Simulation summary

diffusion Monte Carlo on cohesion (with LDA's fixed nodes) run on 8H-SiC (space group P63mc) finished: cohesive energy by diffusion Monte Carlo = 6.50 eV per atom; vs observed: SiC (phase not stated): cohesive energy = 283 kcal/mol (heat of vaporization)
diffusion Monte Carlo on cohesion (with LDA's fixed nodes) run on monoclinic diantimony pentoxide (space group C2/c, #15) finished: cohesive energy by diffusion Monte Carlo = 4.30 eV per atom; vs observed: cohesive energy = 4.2 eV per atom
diffusion Monte Carlo on cohesion (with LDA's fixed nodes) run on tetragonal strontium selenate (space group I4₁/a, #88) finished: cohesive energy by diffusion Monte Carlo = 4.42 eV per atom
diffusion Monte Carlo on cohesion (with LDA's fixed nodes) run on KZrS2F (space group P21/m) finished: cohesive energy by diffusion Monte Carlo = 5.03 eV per atom
diffusion Monte Carlo on cohesion (with LDA's fixed nodes) run on orthorhombic ZrBaTe₃ (space group Pnma, #62) finished: cohesive energy by diffusion Monte Carlo = 4.569 eV per atom
diffusion Monte Carlo on cohesion (with LDA's fixed nodes) run on BaAl2Te4 (space group P4/nbm) finished: cohesive energy by diffusion Monte Carlo = 3.82 eV per atom
diffusion Monte Carlo on cohesion (with LDA's fixed nodes) run on tetragonal AlSi₂P (space group I4̄2d, #122) finished: cohesive energy by diffusion Monte Carlo = 4.04 eV per atom
diffusion Monte Carlo on cohesion (with LDA's fixed nodes) run on triclinic Ba₃P₂Se₄O₄ (space group P1̄, #2) finished: cohesive energy by diffusion Monte Carlo = 4.74 eV per atom
diffusion Monte Carlo on cohesion (with LDA's fixed nodes) run on NaAl3Si3O11 (space group P21/c) finished: cohesive energy by diffusion Monte Carlo = 6.25 eV per atom
diffusion Monte Carlo on cohesion (with LDA's fixed nodes) run on monoclinic SiSeS (space group P2₁/c, #14) finished: cohesive energy by diffusion Monte Carlo = 4.03 eV per atom
diffusion Monte Carlo on cohesion (with LDA's fixed nodes) run on cubic KCs₂SbF₆ (space group Fm3̄m, #225) finished: cohesive energy by diffusion Monte Carlo = 3.79 eV per atom
diffusion Monte Carlo on cohesion (with LDA's fixed nodes) run on tetragonal Al₂SiS (space group I4̄2d, #122) finished: cohesive energy by diffusion Monte Carlo = 4.14 eV per atom
diffusion Monte Carlo on cohesion (with LDA's fixed nodes) run on orthorhombic Al₄BaS₇ (space group Pmn2₁, #31) finished: cohesive energy by diffusion Monte Carlo = 4.67 eV per atom
diffusion Monte Carlo on cohesion (with LDA's fixed nodes) run on rhombohedral AlSbO₃ (space group R3̄, #148) finished: cohesive energy by diffusion Monte Carlo = 5.29 eV per atom
diffusion Monte Carlo on cohesion (with LDA's fixed nodes) run on tetragonal SrTe₃O₈ (space group P4₂/m, #84) finished: cohesive energy by diffusion Monte Carlo = 3.90 eV per atom
diffusion Monte Carlo on cohesion (with LDA's fixed nodes) run on tetragonal strontium tellurate (space group I4₁/a, #88) finished: cohesive energy by diffusion Monte Carlo = 4.31 eV per atom
diffusion Monte Carlo on cohesion (with LDA's fixed nodes) run on triclinic MgSb₂P₂O₁₀H₂ (space group P1, #1) finished: cohesive energy by diffusion Monte Carlo = 4.65 eV per atom
diffusion Monte Carlo on cohesion (with LDA's fixed nodes) run on rhombohedral SbSiTe₃ (space group R3̄, #148) finished: cohesive energy by diffusion Monte Carlo = 2.98 eV per atom
diffusion Monte Carlo on cohesion (with LDA's fixed nodes) run on Ca5O4(OH)2 (space group P-3m1) finished: cohesive energy by diffusion Monte Carlo = 5.12 eV per atom
diffusion Monte Carlo on cohesion (with LDA's fixed nodes) run on Ba2MgSeO6 (space group Fm-3m) finished: cohesive energy by diffusion Monte Carlo = 4.66 eV per atom
diffusion Monte Carlo on cohesion (with LDA's fixed nodes) run on Ca2H3Br (space group P-3m1) finished: cohesive energy by diffusion Monte Carlo = 3.11 eV per atom
diffusion Monte Carlo on cohesion (with LDA's fixed nodes) run on δ′-SrSiO3 (space group P21/c) finished: cohesive energy by diffusion Monte Carlo = 6.20 eV per atom
diffusion Monte Carlo on cohesion (with LDA's fixed nodes) run on cyclodecasulfur (elemental sulfur) finished: cohesive energy by diffusion Monte Carlo = 2.81 eV per atom; vs observed: S (Fddd): cohesive energy = 277 kJ/mol (sublimation energy)
diffusion Monte Carlo on cohesion (with LDA's fixed nodes) run on orthorhombic CaLiAs (space group Pnma, #62) finished: cohesive energy by diffusion Monte Carlo = 3.34 eV per atom